When TiTaS4 (titanium tantalum sulfide) (No. 12) is calculated with r2SCAN+rVV10, the elastic constant (C44) is 55.0 GPa, the elastic constant (C55) is 35.4 GPa, the elastic constant (C66) is 29.6 GPa, the elastic constant (C15) is -6.7 GPa, the elastic constant (C25) is -12.0 GPa and the elastic constant (C35) is -42.9 GPa.
When intermetallic FePd4Cu (No. 65) is calculated with DFT-r2SCAN, the elastic constant (C11) is 237 GPa, the elastic constant (C12) is 162 GPa, the elastic constant (C13) is 135 GPa, the elastic constant (C22) is 217 GPa, the elastic constant (C23) is 163 GPa and the elastic constant (C33) is 237 GPa.
We ran DFT-r2SCAN on intermetallic VPd2 (No. 71) and found that its elastic constant (C44) is 111 GPa, its elastic constant (C55) is 44.8 GPa and its elastic constant (C66) is 113 GPa.
We ran DFT-r2SCAN on intermetallic Mg4ZrAu5 (No. 123) and found that its elastic constant (C11) is 123 GPa, its elastic constant (C12) is 83.7 GPa, its elastic constant (C13) is 87.4 GPa, its elastic constant (C33) is 126 GPa, its elastic constant (C44) is 60.9 GPa and its elastic constant (C66) is 53.3 GPa.
When In2Ir2RhMgY3 (No. 38) is calculated with DFT-r2SCAN, the elastic constant (C44) is 30.2 GPa, the elastic constant (C55) is 48.7 GPa and the elastic constant (C66) is 53.1 GPa.
When FeIn2SnO6 (P1) is calculated with r2SCAN+U, the elastic constant (C45) is -7.0 GPa, the elastic constant (C46) is 4.1 GPa and the elastic constant (C56) is -5.8 GPa.
We ran DFT-r2SCAN on La5Si3N (I4/mcm) and found that its elastic constant (C11) is 101 GPa, its elastic constant (C12) is 27.6 GPa, its elastic constant (C13) is 35.6 GPa, its elastic constant (C33) is 91.4 GPa, its elastic constant (C44) is 32.4 GPa and its elastic constant (C66) is 19.6 GPa.
We ran DFT-r2SCAN on Mg2ZrO4 (C2/m) and found that its elastic constant (C44) is 75.0 GPa, its elastic constant (C55) is 82.6 GPa, its elastic constant (C66) is 52.3 GPa, its elastic constant (C15) is 12.1 GPa, its elastic constant (C25) is 3.2 GPa and its elastic constant (C35) is 17.7 GPa.
We ran r2SCAN+rVV10 on NbTe2 (P63/mmc) and found that its elastic constant (C11) is 105 GPa, its elastic constant (C12) is 27.6 GPa, its elastic constant (C13) is 11.5 GPa, its elastic constant (C33) is 26.3 GPa and its elastic constant (C44) is 14.8 GPa.
When Ni8ZnP2 (P-1) is calculated with DFT-r2SCAN, the elastic constant (C24) is -1.5 GPa, the elastic constant (C25) is -10.9 GPa, the elastic constant (C26) is 11.9 GPa, the elastic constant (C34) is 11.3 GPa, the elastic constant (C35) is 14.8 GPa and the elastic constant (C36) is -0.6 GPa.
When DyMoB4 (dysprosium molybdenum boride) (No. 55) is calculated with DFT-r2SCAN, the elastic constant (C44) is 214 GPa, the elastic constant (C55) is 211 GPa and the elastic constant (C66) is 217 GPa.
When ordered ScHf0.5Ti0.5N2 (No. 10) is calculated with DFT-r2SCAN, the elastic constant (C44) is 189 GPa, the elastic constant (C55) is 190 GPa, the elastic constant (C66) is 188 GPa, the elastic constant (C15) is -8.3 GPa, the elastic constant (C25) is 6.7 GPa and the elastic constant (C35) is 0.8 GPa.